| Formula | Space group | Functional | Lattice constant a [Å] | Lattice constant b [Å] | Lattice constant c [Å] | Density [g/cm³] | Mean distance to the nearest neighbour [Å] | Β of the conventional cell [°] |
|---|---|---|---|---|---|---|---|---|
| Pt₇Mg₃ | #12 | r2SCAN meta-GGA | 14.29 | 3.952 | 5.551 | 15.62 | 2.734 | 102.7 |